{"compound": "Al₁₈Co₈FeMn₉", "space_group": "C2/m", "method": "DFT (PBEsol)", "mass density [g/cm3]": 5.86, "energy relative to competing phases [meV per atom]": 27, "total density of states (TDOS) at EF [per eV per atom]": 0.42}
{"compound": "CuTe₈S₇O₃₂", "space_group": "P1", "method": "r2SCAN meta-GGA", "mass density [g/cm3]": 4.01, "energy relative to competing phases [meV per atom]": 131, "cohesive energy (E_coh) [eV per atom]": 3.82}
{"compound": "Ca₃AsP₂", "space_group": "P6̄2m", "method": "r²SCAN+rVV10", "mass density [g/cm3]": 2.90, "energy relative to competing phases [meV per atom]": 10, "cohesive energy (E_coh) [eV per atom]": 4.09}
{"compound": "Ga₂Co₃Ge₂", "space_group": "Immm", "method": "r²SCAN+rVV10", "mass density [g/cm3]": 8.51, "energy relative to competing phases [meV per atom]": 52, "cohesive energy (E_coh) [eV per atom]": 4.28, "total density of states (TDOS) at EF [per eV per atom]": 0.38}
{"compound": "GaIn₂Pd₂", "space_group": "P3̄m1", "method": "r2SCAN meta-GGA", "mass density [g/cm3]": 9.15, "energy relative to competing phases [meV per atom]": 8, "cohesive energy (E_coh) [eV per atom]": 3.71, "total density of states (TDOS) at EF [per eV per atom]": 0.25}
{"compound": "Y6Bi17WO36", "space_group": "P1", "method": "r2SCAN meta-GGA", "mass density [g/cm3]": 7.79, "energy relative to competing phases [meV per atom]": 108, "cohesive energy (E_coh) [eV per atom]": 4.80}
{"compound": "hexagonal perovskite MgBa₃Sb₂O₉", "method": "r²SCAN+rVV10", "mass density [g/cm3]": 6.45, "energy relative to competing phases [meV per atom]": -84, "cohesive energy (E_coh) [eV per atom]": 5.26}
{"compound": "Dy5Co2Ru", "space_group": "I4/mcm", "method": "r2SCAN meta-GGA", "mass density [g/cm3]": 9.64, "energy relative to competing phases [meV per atom]": 51, "total density of states (TDOS) at EF [per eV per atom]": 0.65}
{"compound": "HfZrCN", "space_group": "R3m", "method": "r2SCAN meta-GGA", "mass density [g/cm3]": 9.97, "energy relative to competing phases [meV per atom]": 8, "cohesive energy (E_coh) [eV per atom]": 7.68, "total density of states (TDOS) at EF [per eV per atom]": 0.23}
{"compound": "Hf₄Y₃N₈", "space_group": "C2/m", "method": "r2SCAN meta-GGA", "mass density [g/cm3]": 8.98, "energy relative to competing phases [meV per atom]": 149, "cohesive energy (E_coh) [eV per atom]": 6.89, "total density of states (TDOS) at EF [per eV per atom]": 0.11}
{"compound": "Co5Ir2", "space_group": "C2/m", "method": "r2SCAN meta-GGA", "mass density [g/cm3]": 13.25, "energy relative to competing phases [meV per atom]": 36, "cohesive energy (E_coh) [eV per atom]": 5.38, "total density of states (TDOS) at EF [per eV per atom]": 0.76}
{"compound": "PbSc₃", "space_group": "I4/mmm", "method": "r2SCAN meta-GGA", "mass density [g/cm3]": 6.00, "energy relative to competing phases [meV per atom]": 44, "cohesive energy (E_coh) [eV per atom]": 4.08, "total density of states (TDOS) at EF [per eV per atom]": 0.39}
{"compound": "SrMgNi2", "space_group": "Pmma", "method": "r2SCAN meta-GGA", "mass density [g/cm3]": 4.73, "energy relative to competing phases [meV per atom]": 112, "cohesive energy (E_coh) [eV per atom]": 3.22, "total density of states (TDOS) at EF [per eV per atom]": 0.66}
{"compound": "ErNaP₂S₆", "space_group": "P1̄", "method": "r2SCAN meta-GGA", "mass density [g/cm3]": 3.30, "energy relative to competing phases [meV per atom]": -30}
{"compound": "Sr₃SbAs", "space_group": "P2₁/c", "method": "r²SCAN+rVV10", "mass density [g/cm3]": 4.35, "energy relative to competing phases [meV per atom]": 34, "cohesive energy (E_coh) [eV per atom]": 3.61}
{"compound": "In₃RbS₅", "space_group": "P2/m", "method": "r²SCAN+rVV10", "mass density [g/cm3]": 4.44, "energy relative to competing phases [meV per atom]": -7, "cohesive energy (E_coh) [eV per atom]": 3.66}
{"compound": "Ga₇Sr₂Li", "space_group": "C222", "method": "r2SCAN meta-GGA", "mass density [g/cm3]": 5.37, "energy relative to competing phases [meV per atom]": -1, "cohesive energy (E_coh) [eV per atom]": 3.00, "total density of states (TDOS) at EF [per eV per atom]": 0.32}
{"compound": "Al₃ScN₄", "space_group": "Cm", "method": "r2SCAN meta-GGA", "mass density [g/cm3]": 3.33, "energy relative to competing phases [meV per atom]": 157, "cohesive energy (E_coh) [eV per atom]": 5.86}
{"compound": "defect chalcopyrite Ga₂ZnS₄", "method": "r²SCAN+rVV10", "mass density [g/cm3]": 3.84, "energy relative to competing phases [meV per atom]": -32, "cohesive energy (E_coh) [eV per atom]": 3.76, "observed": "density 3.8 g/cm³ (defect chalcopyrite, structure assignment uncertain)"}
{"compound": "Rh₂₃FeNb₈", "space_group": "P4/mmm", "method": "DFT (PBEsol)", "mass density [g/cm3]": 11.61, "energy relative to competing phases [meV per atom]": 14, "total density of states (TDOS) at EF [per eV per atom]": 0.55}
{"compound": "Y3IrGa3Ge2", "space_group": "P-62m", "method": "r2SCAN meta-GGA", "mass density [g/cm3]": 7.66, "energy relative to competing phases [meV per atom]": -30, "cohesive energy (E_coh) [eV per atom]": 4.87, "total density of states (TDOS) at EF [per eV per atom]": 0.22}
{"compound": "zinc-blende YN", "method": "r2SCAN meta-GGA", "mass density [g/cm3]": 4.67, "energy relative to competing phases [meV per atom]": 295, "cohesive energy (E_coh) [eV per atom]": 6.12, "observed": "YN (Fm-3m): density 5.89 g/cm³ (X-ray density), cohesive energy 1197 kJ/mol (heats of formation)"}
{"compound": "W24Mo7Sn", "space_group": "Fm-3m", "method": "r2SCAN meta-GGA", "mass density [g/cm3]": 16.92, "energy relative to competing phases [meV per atom]": 53, "cohesive energy (E_coh) [eV per atom]": 7.26, "total density of states (TDOS) at EF [per eV per atom]": 0.32}
{"compound": "Ca2Al3Ge", "space_group": "R-3m", "method": "r2SCAN meta-GGA", "mass density [g/cm3]": 3.13, "energy relative to competing phases [meV per atom]": 53, "cohesive energy (E_coh) [eV per atom]": 3.55, "total density of states (TDOS) at EF [per eV per atom]": 0.38}
{"compound": "GaV₆Si", "space_group": "Pm3̄", "method": "r2SCAN meta-GGA", "mass density [g/cm3]": 6.39, "energy relative to competing phases [meV per atom]": 27, "cohesive energy (E_coh) [eV per atom]": 4.81, "total density of states (TDOS) at EF [per eV per atom]": 1.01}
{"compound": "Cr23C6-type Co₂₁Mo₂B₆", "method": "r2SCAN meta-GGA", "mass density [g/cm3]": 8.81, "energy relative to competing phases [meV per atom]": 31, "cohesive energy (E_coh) [eV per atom]": 5.22, "total density of states (TDOS) at EF [per eV per atom]": 0.76}
{"compound": "Fe₈BeLi₁₆B₇O₃₂", "space_group": "C2", "method": "HSE06 hybrid DFT", "mass density [g/cm3]": 3.18, "energy relative to competing phases [meV per atom]": 59}
{"compound": "V₂C", "space_group": "P3̄m1", "method": "DFT (PBEsol)", "mass density [g/cm3]": 5.96, "energy relative to competing phases [meV per atom]": 18, "total density of states (TDOS) at EF [per eV per atom]": 0.43, "observed": "density 5.75 g/cm³ (Mo2C type, x-ray)"}
{"compound": "BiScYO", "space_group": "P4/nmm", "method": "r²SCAN+rVV10", "mass density [g/cm3]": 6.89, "energy relative to competing phases [meV per atom]": 268, "cohesive energy (E_coh) [eV per atom]": 5.42, "total density of states (TDOS) at EF [per eV per atom]": 0.40}
{"compound": "Bi₂PtCa₃", "space_group": "Pnma", "method": "r2SCAN meta-GGA", "mass density [g/cm3]": 6.97, "energy relative to competing phases [meV per atom]": 16, "cohesive energy (E_coh) [eV per atom]": 3.75, "total density of states (TDOS) at EF [per eV per atom]": 0.03}
{"compound": "α-V₂CoO₆", "space_group": "C2/m", "method": "r²SCAN+rVV10", "mass density [g/cm3]": 4.42, "energy relative to competing phases [meV per atom]": 8, "cohesive energy (E_coh) [eV per atom]": 5.83}
{"compound": "Ga₆MgLa₂", "space_group": "P3̄m1", "method": "r2SCAN meta-GGA", "mass density [g/cm3]": 6.28, "energy relative to competing phases [meV per atom]": 41, "cohesive energy (E_coh) [eV per atom]": 3.54, "total density of states (TDOS) at EF [per eV per atom]": 0.30}